{"compound": "Hf5CP4", "space_group": "I4/m", "method": "PET-OMat-S (machine-learned potential)", "shear modulus (Hill average) [GPa]": 84.21, "Young's modulus (Hill average) [GPa]": 210.9, "elastic constant C11 [GPa]": 290.9, "elastic constant C12 [GPa]": 78.64, "elastic constant C13 [GPa]": 43.10, "elastic constant C33 [GPa]": 366.9}